Compound; Method; C-H bond length in the transition state (breaking bond) [angstrom]; Absolute value of the transition-state imaginary frequency, frozen slab [cm^-1]; Bader charge on the adsorbate in the transition state (net) [e]; ZPE difference between transition state and initial state [eV]
dissociation of adsorbed CH3NCH into adsorbed CH3NC and H on Ru(0001); rev-vdW-DF2; 1.48; 712; -0.53; -0.16